Calculated properties

According to r2SCAN+rVV10, pyrite-type magnesium ditelluride has a computed bandgap of 1.34 eV.
According to r2SCAN+rVV10, Cr3TeIBr6 (P3m1) has a largest atomic magnetic moment of 2.95 μB, a volume magnetization μ0M of 0.34 T and a magnetic energy difference ΔE = E_other − EFM (lowest-energy other order) of 1 meV per magnetic atom.
According to PBE force theorem, MnFeCo2 (Fm-3m) (transition: Curie) has a Weiss constant θ from force-theorem Jij of 1590 K, a magnon bandwidth from the magnetic force theorem of 894 meV and a magnon stiffness calculated with the force theorem of 513 meV Å².
According to HSE06, BaTaSe3 (P6_3/mmc) has a computed bandgap of 0.00 eV.
At the PBE level, Eu3Ge5 (Cmcm) shows a largest atomic magnetic moment of 6.71 μB, a volume magnetization μ0M of 0.00 T, a magnitude of the spin polarization at the Fermi level of 0.0 % and a magnetic energy difference ΔE = E_other − EFM (lowest-energy other order) of 0.0 meV per magnetic atom.
According to PBE, MnCuP (Pnma) has a magnetic moment per atom of 0.00 Bohr magnetons per atom.
At the r2SCAN level, BaCaMg4Sb4 (P-3m1) shows a formation energy per atom of -0.93 eV atom⁻¹.
According to r2SCAN+rVV10, Si2H6ClF (Pc) has a mass density of 1.38 g/cc, an energy above the convex hull of competing phases of 21 meV atom⁻¹ and a cohesive energy of 3.18 eV atom⁻¹.
At the PBE level, CsAuCl2F (I4/mmm) shows a mass density of 4.80 g/cc, an energy above the convex hull of competing phases of 41 meV atom⁻¹ and a cohesive energy of 2.85 eV atom⁻¹.
According to r2SCAN, Mg3Pd4Pt2Cu3 (Pmmm) (NM calculation) has a mass density of 10.50 g/cc, a cohesive energy of 4.22 eV atom⁻¹ and a D(EF) of 0.20 per eV per atom.
According to r2SCAN+U, CoScF6 (P2_1/c) has a formation energy per atom of -3.19 eV atom⁻¹.
According to r2SCAN, BAsO3 (Pc) has a volume of 14.4 Å3/atom.